r2SCAN+rVV10 predicts that a neutral Sn atom on In's site in InN(10-10) clean surface (surface cell area 1.61 nm²) has an average Sn–host bond length in the topmost atomic layer of 2.10 Å, an average Sn–host bond length for Sn in the second atomic layer of 2.07 Å, a mean Sn–host bond length d_avg at a site in the third atomic layer of 2.09 Å, an average bond length between Sn and its host neighbors in the fourth atomic layer of 2.08 Å and an average bond length between a Sn atom in the sixth atomic layer and its host neighbors of 2.08 Å.
r2SCAN+rVV10 predicts that a neutral Sn atom on C's site in diamond(001)-2×1, clean (surface cell area 1.01 nm²) (remark: includes a rearrangement of the surface; its electronic state is in doubt) has an average Sn–host bond length for Sn in the second atomic layer of 2.18 Å.